DFT results

Calculations on ScRuRhSi2 (#119) with r2SCAN yield a Rh–Si nearest-neighbor distance of 2.35 Å, a Ru–Si nearest-neighbor distance of 2.35 Å and a Sc–Si nearest-neighbor distance of 3.09 Å.